Computed values

Q: What does r2SCAN+rVV10 give for the reaction Ru(tmm)(CO)3 → Ru(tmm)(CO)2* + CO* (Ru(tmm)(CO)3 = tricarbonyl(trimethylenemethane)ruthenium) at a full inhibitor layer of pentanenitrile (bound by BuCN → C5H8N* + ½ H2; 2.5 per nm²), less one molecule per cell, on bare (0001) face of ruthenium (1.57 nm² cell) (remark: an unconfirmed saddle; the inhibitors move aside, over an unknown barrier)?
A: The reacting Ru-C distance at the transition state (shorter of two) is 1.88 Å, the reacting Ru-C distance at the transition state (longer of two) is 2.86 Å and the reacting Ru-Ru distance at the transition state is 2.77 Å.